Simulation summary

* W2Mo3S6Se4 in Cm: MACE-MPA-0+D3(BJ) (machine-learned potential) (remark: without LO-TO splitting) ω_max(Γ) 436 cm⁻¹
* CrCo₅ in C2/m: MACE-MPA-0 (machine-learned potential) (remark: without LO-TO splitting) ω_max(Γ) 221 cm⁻¹
* Ti₂TaSn in P4/mmm: PET-OMat-S (machine-learned potential) (remark: without LO-TO splitting) ω_max(Γ) 242 cm⁻¹
* MoFe4 in I4/m: DFT-PBEsol (remark: without LO-TO splitting) ω_max(Γ) 304 cm⁻¹
* Sc₂Cu₂Sn in Cmmm: DFT-PBEsol (remark: without LO-TO splitting) ω_max(Γ) 236 cm⁻¹
* NiCu₃Al₃ in R3m: DFT-PBEsol (remark: without LO-TO splitting) ω_max(Γ) 339 cm⁻¹
* RuWO₅ in Amm2: DFT-PBEsol (remark: without LO-TO splitting) ω_max(Γ) 902 cm⁻¹
* LaIrSb in P6̄2m: DFT (r2SCAN) (remark: without LO-TO splitting) ω_max(Γ) 172 cm⁻¹